Calculated properties

At the LDA on r2SCAN+rVV10 geometries level, a freestanding Hf₀.₅Zr₀.₅O₂ membrane with (011) faces and 8 cation layers, derived from the monoclinic P21/c polymorph (Hf and Zr occupying alternate planes, O adatoms in a peroxide configuration, 3 per side per 38 Å² surface cell) (remark: not checked against measurements) shows a γ_surf (mean of both faces, relative to the crystal and free O2 at 0 K) of 1.88 J/m2, a relative energy ΔE taking the bulk m-phase (P21/c) and isolated O₂ at 0 K as zero of 552.2 meV per cation, an energy of the peroxide-bearing film minus that of the bare film and the O₂ consumed, per added O of 0.098 eV and an abs(E_vac(top face) − E_vac(bottom face)) of 0.77 eV.

According to one-shot HSE06 on r2SCAN+rVV10 orbitals and geometries, a freestanding HfO₂ membrane with (1̄11) faces and 6 cation layers, derived from the monoclinic P21/c polymorph (adsorbate density 2 H₂O/44 Å² on each face) (remark: the same calculation in r2SCAN+rVV10 missed its lab check) has a γ_surf (mean of both faces, relative to the crystal and free H2O at 0 K) of 0.23 J/m2 and a reaction energy per H₂O taken up by the bare film (negative if exothermic) of -1.228 eV.